Within PBEsol+U, La2YCu3O6 [C2/m] (remark: doubtful: it includes the strain energy of another functional's geometry) is found to have an YCuO₂–LaCuO₂ mixing energy (R3̄m endmembers as reference) of 9.304 meV per atom.